First-principles data

Formula & Symmetry & System & Functional & Remark & Result \\
\hline
unsupported 4-cation-layer (011) slab cleaved from ferroelectric o-HfO$_{2}$ (Pca21) & - & polar axis c, with 1 × (F⁻ added on the positive face and O replaced by F on the negative face) per 37 Å² cell & one-shot HSE06 on r²SCAN+rVV10 orbitals and geometries & not checked against measurements; the k-mesh can miss a band edge & electron affinity (from the bulk band edge, polarization's positive face) 3.12 eV; electron affinity (from the bulk band edge, polarization's negative face) 1.23 eV \\
gas-phase dissociation Mo(CO)(PMe3) → Mo(CO) + PMe3 & - & - & PBE0-D3(BJ)//ωB97X-D3(BJ) & not checked against measurements & bond dissociation energy at 0 K 1.67 eV \\
gaseous tris(dimethylamido)bismuth (Bi(NMe2)3) & - & C atom (bonded to 3 H and N; one of 6 alike), isolated molecule & PBEsol ΔSCF on r²SCAN+rVV10 geometries & its lab check passed, but lacked some of these elements & core-level C 1s binding energy (from the vacuum level, calibrated to one measured line) 290.77 eV; core-level C 1s binding-energy shift (relative to C bonded to 4 H in gaseous CH4) -0.07 eV \\
mono-H-terminated Si(100)-(2×1) (one H bonded to each dimer atom) & - & etch step (*Si)2SiCl2 + Cl2(g) → (*Si)SiCl3 + *SiCl (Cl2 breaking the Si-Si back bond; once the site has reacted with 1 HCl), 1.18 nm² cell & r²SCAN+rVV10 & not checked against measurements & adsorption energy before reaction (negative if bound) -0.25 eV; reaction energy (from the separated reactants to the product) -2.18 eV; reaction energy (from the separated reactants to the product, at the best site found) -2.53 eV \\
wurtzite GaN & P63mc & Mn on Ga's site, charge 0, spin 2, about C3v symmetry, nucleus: N with 1 Mn at 1.91 Å and 3 Ga at 1.97 to 1.98 Å, 1.91 Å from the atom with the most spin & DD-PBE0 on HSE06 geometries & - & isotropic ¹⁴N hyperfine coupling a -3.51 MHz; axial ¹⁴N hyperfine coupling b (A∥ = a + 2b) -1.68 MHz; quadrupole coupling eQVzz/h of ¹⁴N 0.89 MHz; net spin on the atom (in its Voronoi cell) -0.074 electrons \\
aqueous [Ca(NH3)(H2O)7]²⁺ & - & square antiprismatic, singlet & B3LYP-D4/C-PCM with no outer waters & - & O-H bond length of the most positive H 0.969 Å; zero-point energy 529.3 kJ/mol; coordination number of Ca 8 \\
the reaction SiO* → O* + Si* on Mo(110) precovered with 16.9 Si per nm² & - & 1.12 nm² cell & RPBE//rev-vdW-DF2 & not checked against measurements; the surface itself rearranges; the layer rearranges into a higher form than its reference, and a lower one may exist & reaction energy (each species adsorbed separately) -0.25 eV \\
gaseous Nb(OEt)4 & - & name: tetraethoxoniobium & ωB97M-V without VV10//ωB97X-D3(BJ) & - & dipole moment 0.11 D \\
bare Ru(0001) & - & (tert-butylimido)tris(dimethylamido)tantalum adsorbed, 1.01 nm² cell & transition-state theory on rev-vdW-DF2//r²SCAN+rVV10 & this method missed its lab check on desorption; crowded by its periodic images & Arrhenius activation energy of molecular desorption (250 °C) 3.30 eV; log10 of the rate constant of molecular desorption in s⁻¹ (150 °C) -15.7; log10 of the rate constant of molecular desorption in s⁻¹ (250 °C) -8.1; log10 of the rate constant of molecular desorption in s⁻¹ (350 °C) -3.1; log10 of the rate constant of molecular desorption in s⁻¹ (450 °C) 0.6 \\
m-ZrO$_{2}$($\bar{1}$11) fluorinated to 18.0 F per nm² & - & top Zr atom (originally bonded to already come out onto the surface, 6.4 Å from its site, and has 6 F) carrying 2 Me2amd (the surface has 2 F fewer; Me2amd = N,N'-dimethylacetamidinate), in a rebuilt form of the surface, 1.33 nm² cell & r²SCAN+rVV10 & includes a rearrangement of the surface; the surface has many rebuilt forms, and lower ones may exist; the surface is metastable, as it has a lower form & Bader charge of the Zr atom 2.63 e; total Bader charge of the ligands -0.89 e; outward displacement of the Zr atom -0.30 Å; length of the Zr atom's shortest bond to the surface 2.17 Å; number of the Zr atom's remaining bonds to the surface 3 \\
WC-type tantalum(III) nitride & - & $\mathrm{V_{Ta}}$-$\mathrm{Mg_{Ta}}$, in the lowest form on its migration path & r2SCAN & not checked against measurements & lowest principal value of the elastic dipole (positive if it expands the crystal) -29.2 eV; middle principal value of the elastic dipole (positive if it expands the crystal) -1.9 eV; highest principal value of the elastic dipole (positive if it expands the crystal) 0.3 eV \\
amorphous Ga2O3 & - & O atom (neighbours Ga at 1.85 Å (which has 4 O), Ga at 1.94 Å (4 O), Ga at 1.98 Å (5 O); 3.49 Å from the defect) at an O vacancy (charge +1; the missing O was bonded to 3 Ga; nearest metals Ga at 1.9 Å, Ga at 2.3 Å, Ga at 2.9 Å, Ga at 3.2 Å and Ga at 3.5 Å) & HSE06 on r²SCAN geometries & a learned potential made the glass; this form is never the stable one in HSE06 & net s spin on the atom (in its PAW sphere) 0.006 electrons; net p spin on the atom (in its PAW sphere) 0.045 electrons \\
4-formula-unit SrTiO$_{3}$ perovskite supercell with 1 Zr substituted for Ti & - & (111) film at +2% biaxial strain, space group P1 & LDA & not checked against measurements; for one orientation of the dopants & strain energy relative to the stress-free cell 44.8 meV per formula unit; mean in-plane stress (positive if tensile) 5.9 GPa \\
hydroxylated monoclinic ZrO$_{2}$($\bar{1}$11) facet bearing 4.5 bridging OH groups per square nanometer & - & bis(ethylcyclopentadienyl)ruthenium adsorbed on a full inhibitor layer of butylphosphonic acid (bound by BuPO3H2 + OH* → PC4H10O3* + H2O; 4.5 per nm²), less one molecule per cell,, 1.33 nm² cell & transition-state theory on rev-vdW-DF2//r²SCAN+rVV10 & not checked against measurements; the reference layer relaxed to a lower form; with estimated vibrations & Arrhenius activation energy of molecular desorption (250 °C) 0.78 eV; log10 of the rate constant of molecular desorption in s⁻¹ (150 °C) 8.9; log10 of the rate constant of molecular desorption in s⁻¹ (250 °C) 10.7; log10 of the rate constant of molecular desorption in s⁻¹ (350 °C) 11.9 \\
polar orthorhombic (Pca21) ZrO$_{2}$ with Ba on 3.12% of the cation sites and compensating vacancies on 1.56% of the O sites & - & clamped to the polar phase's (001) plane at -3% biaxial strain, in its own lowest orientation, one quasi-random Zr31BaO63 cell & PBEsol & not checked against measurements & energy relative to the polar Pca21 film -57.3 meV per formula unit \\
isolated O atom on free-standing pristine single-layer 1H-MoS$_{2}$ & - & - & HSE06-D3(BJ) on r²SCAN+rVV10 geometries & barely checked against measurements & binding energy (at its deepest site, against the free atom, positive if bound) 3.20 eV; energy relative to ½ O2 (at its deepest site) -0.53 eV \\
reaction Ni(CH3CH(CH3)NC(CH3)NC(CH3)CH3)* → Ni* + CH3CH(CH3)NC(CH3)NC(CH3)CH3* on Ni-terminated δ-Ni2Si(100) (axes b < a < c) & - & - & optB88-vdW//rev-vdW-DF2 & this method puts whole depositions too far uphill & reaction energy (each species adsorbed separately) 0.09 eV \\
low-density a-InGaZnO$_{4}$ model with ρ = 4.75 g·cm⁻³ & - & O atom (bonded to 2 In and 1 Ga; 3.64 Å from the defect) at an O vacancy holding one H (charge +1; as H on metal; the missing O was bonded to 3 In; nearest metals In at 2.2 Å, In at 2.2 Å, In at 3.0 Å, Zn at 3.2 Å and In at 3.7 Å) & r2SCAN & such values missed their lab check; a learned potential made the glass; the sign means little, as η is near 1 & quadrupole coupling C_Q of ¹⁷O 3.89 MHz; field-gradient asymmetry η 0.93 \\
amorphous Al$_{2}$O$_{3}$ surface bearing 7.2 OH groups per nm² & - & reaction Mo(CO)6 → Mo(CO)5* + CO at a full inhibitor layer of hexafluoroacetylacetone (enol) (bound by Hhfac + OH* → C5HO2F6* + H2O; 2.7 per nm²), 1.11 nm² cell, gas at 10 Pa & transition-state theory on HSE06-D3(BJ)//r²SCAN+rVV10 & not checked against measurements; from a constrained structure, not a true saddle; one patch of a glass that a learned potential made; the slab has a lower form; with estimated vibrations & log10 of the rate constant of the reaction from the adsorbed state in s⁻¹ (250 °C) -63.3 \\
AlBr3 adsorbed on Al-terminated Al3Ta(110) & - & - & optB88-vdW//rev-vdW-DF2 & the same calculation in rev-vdW-DF2 missed its lab check on binding energies & harmonic free energy of adsorption at 10 Pa (200 °C) -1.09 eV; harmonic free energy of adsorption at 10 Pa (300 °C) -0.83 eV; harmonic free energy of adsorption at 10 Pa (400 °C) -0.57 eV \\
dissociative electron capture by Ge(OH) to form Ge + OH⁻ in the gas phase & - & - & r²SCAN-D4//ωB97X-D3(BJ) & not checked against measurements; an atom's spin-orbit lowering may be too small & thermochemical threshold energy at 0 K 2.61 eV \\
α-cristobalite SiO2(101) with 4.9 Si-CH3 per nm² & - & surface C atom (bonded to 3 H, and to N of the adsorbate; 1.1 Å above the adsorbate-free surface's top heavy atom) beside reacted NF3 (split into CH3F2N (with CH3 from the slab, with no bond to the surface) and F (on Si)), coverage 0.61 per nm² & r²SCAN+rVV10 & other products may be lower & bond length C-H 1.09 Å; bond length C-N (to the adsorbate) 1.46 Å \\
reaction 2 Ir(Me-amd)(CO)2(g) + 11 AlH3(N(CH3)3)(g) → Ir2Al9(s) + 2 AlH2(Me-amd)(g) + 11 N(CH3)3(g) + 4 CO(g) + 29/2 H2(g) & - & Me-amd: N,N'-dimethylacetamidinate & ωB97M-V with measured sublimation enthalpies and rev-vdW-DF2's formation energy of the solid & this method missed its lab check & reaction enthalpy at 298 K -4.50 eV \\
orthorhombic Y$_{2}$Ni$_{2}$Ga & Immm & r2SCAN structure, axes a < b < c & r²SCAN + SOC & - & product ρλ of resistivity and mean free path (constant mean free path, along a) 10.5 ×10⁻¹⁶ Ω m²; product ρλ of resistivity and mean free path (constant mean free path, along b) 26.9 ×10⁻¹⁶ Ω m²; product ρλ of resistivity and mean free path (constant mean free path, along c) 13.7 ×10⁻¹⁶ Ω m²; product ρλ of resistivity and mean free path (constant mean free path, from the conductivity's mean over directions) 14.6 ×10⁻¹⁶ Ω m² \\
bare anatase TiO$_{2}$(101) surface & - & top Ti atom (originally bonded to 5 O) carrying 1 acac (the surface has 1 H on its O atoms), 1.55 nm² cell & r²SCAN+rVV10 & - & Bader charge of the Ti atom 2.35 e; total Bader charge of the ligands -0.57 e; outward displacement of the Ti atom 0.22 Å; length of the Ti atom's shortest bond to the surface 1.83 Å; number of the Ti atom's remaining bonds to the surface 5 \\
the reaction Al(CH3)F* → AlF* + CH3* on Al/Ir-terminated IrAl(110) & - & - & optB88-vdW//rev-vdW-DF2 & this method puts whole depositions too far uphill & reaction energy (each species adsorbed separately) 0.15 eV \\
zinc monoxide & - & $\mathrm{Ag_{Zn}}$, charge 0, spin 1/2, about C3v symmetry, nucleus: O with 4 Zn at 1.98 to 2.00 Å, 3.17 Å from the atom with the most spin & DD-PBE0 on HSE06 geometries & - & isotropic ¹⁷O hyperfine coupling a -4.43 MHz; axial ¹⁷O hyperfine coupling b (A∥ = a + 2b) -0.92 MHz; quadrupole coupling eQVzz/h of ¹⁷O 0.05 MHz; net spin on the atom (in its Voronoi cell) 0.006 electrons \\
process H$_{2}$O + Si(OH)$_{3}$(OGa(OH)$_{2}$(H$_{2}$O)) → Si(OH)$_{4}$ + Ga(OH)$_{3}$(H$_{2}$O) in the aqueous phase & - & undissociated molecules at 1 mol/L in pure water, no explicit solvent & LC-ωPBE-D3(BJ)/SMD//B3LYP-D4 & checked against only a few measurements & Gibbs energy of reaction at 25 °C 12.1 kJ/mol \\
SnO2 (P42/mnm) with F on 3.12% of the O sites (1.7×10²¹ cm⁻³) & - & periodic array of neutral dopants, at the undoped r2SCAN lattice, no spin-orbit coupling & LAK on r²SCAN geometries & the same calculation in HSE06 missed its lab check & rise of the absorption edge (undoped host with as many electrons in rigid bands) 1.776 eV; optical effective mass (undoped host with as many electrons in rigid bands) 0.454 m_e; unscreened plasma energy (undoped host with as many electrons in rigid bands) 2.29 eV \\
gas-phase dissociative electron attachment e⁻ + Ta(NEt)Br3 → Ta(NEt)Br2⁻ + Br & - & - & r²SCAN-D4//ωB97X-D3(BJ) & not checked against measurements; a ground state's spin is unsure & thermochemical threshold energy at 0 K 2.92 eV \\
SiO$_{2}$/GaN stack with interfaces on the polar GaN faces & - & O atom (bonded to 3 Si at 1.76 to 1.84 Å; 2.8 Å from the defect's centre; 2.9 Å into the amorphous SiO2 from the interface at the Ga face (0001) of GaN) at an O vacancy (charge +2; 4.4 Å into the amorphous SiO2 from the interface at the Ga face (0001) of GaN) in a stack & PBEsol ΔSCF on HSE06 geometries & atoms' shifts narrowly missed their lab check; one small model of the interface; includes a wider rearrangement of the stack; atoms move off their sites; the defect has rebonded away from its first site & core-level O 1s binding-energy shift (relative to the same atom without the defect) 2.21 eV; initial-state part of the O 1s shift (relative to the same atom without the defect) 2.38 eV; final-state (screening) part of the O 1s shift (relative to the same atom without the defect) -0.17 eV \\
surface reaction SiCl$_{2}$I$_{2}$_ads → SiClI$_{2}$_ads + Cl_ads on tetragonal MoSi$_{2}$(110) terminated by both Mo and Si atoms & - & - & harmonic transition-state theory on rev-vdW-DF2 & this method missed its lab check on barriers & log10 of the forward rate constant in s⁻¹ (200 °C) 9.6; log10 of the forward rate constant in s⁻¹ (300 °C) 10.1; log10 of the forward rate constant in s⁻¹ (400 °C) 10.5; log10 of the backward rate constant in s⁻¹ (300 °C, per site at unit coverages) 3.0; log10 of the reaction probability per collision from the gas (300 °C) 0.0 \\